Computed values

r²SCAN gives orthorhombic BaIr2B2 (Fddd, No. 70) a density of 11.21 g/cm^3, a formation energy with respect to competing phases of -38 meV atom⁻¹, a cohesive energy of 6.32 eV/atom and a DOS(E_F) of 0.226 per eV per atom. rev-vdW-DF2 predicts that ilmenite-type zinc metagermanate has a density of 6.12 g/cm^3 and a formation energy with respect to competing phases of 16 meV atom⁻¹. rev-vdW-DF2 predicts that orthorhombic TaWSi4 (Cmmm, No. 65) has a density of 9.35 g/cm^3, a formation energy with respect to competing phases of 37 meV atom⁻¹ and a DOS(E_F) of 0.24 per eV per atom. r2SCAN+rVV10 gives rhombohedral bismuth trisulfide (R-3m, No. 166) a density of 6.52 g/cm^3, a formation energy with respect to competing phases of 33 meV atom⁻¹ and a cohesive energy of 3.29 eV/atom. In the lab, Bi2S3 (Pnma) shows a cohesive energy of 1393.7 kJ/mol (298.15 K, enthalpy of atomisation at 298 K). In the lab, Bi2S3 (bismuthinite, Pnma) shows a density of 6.8 g/cm³ (specific gravity of mineral). r²SCAN gives CsIr2In9 (P6/mmm) a density of 8.45 g/cm^3, a formation energy with respect to competing phases of -45 meV atom⁻¹, a cohesive energy of 3.36 eV/atom and a DOS(E_F) of 0.15 per eV per atom. r²SCAN predicts that rhombohedral KZn4SnAs2 (R-3m, No. 166) has a density of 5.17 g/cm^3, a formation energy with respect to competing phases of 51 meV atom⁻¹, a cohesive energy of 2.23 eV/atom and a DOS(E_F) of 0.12 per eV per atom. r²SCAN gives Ca4NiAu (Pmc21) a density of 3.78 g/cm^3, a formation energy with respect to competing phases of 49 meV atom⁻¹, a cohesive energy of 3.06 eV/atom and a DOS(E_F) of 0.58 per eV per atom. r2SCAN+rVV10 predicts that trigonal potassium hexachloroplumbate (P-3, No. 147) has a density of 3.34 g/cm^3 and a cohesive energy of 3.00 eV/atom. r2SCAN+D4 gives β-niobium oxynitride a density of 6.39 g/cm^3 and a formation energy with respect to competing phases of -78 meV atom⁻¹. rev-vdW-DF2 gives monoclinic disodium tellurite (P21/c, No. 14) a density of 4.24 g/cm^3. r²SCAN gives orthorhombic CsMgTaO4 (Pna21, No. 33) a density of 4.70 g/cm^3, a formation energy with respect to competing phases of 60 meV atom⁻¹ and a cohesive energy of 5.93 eV/atom. r2SCAN+rVV10 gives WTe2 (Pmn21) a density of 9.23 g/cm^3, a formation energy with respect to competing phases of -72 meV atom⁻¹, a cohesive energy of 4.58 eV/atom and a DOS(E_F) of 0.13 per eV per atom. In experiments on it, the density is 9.43 g/cm³.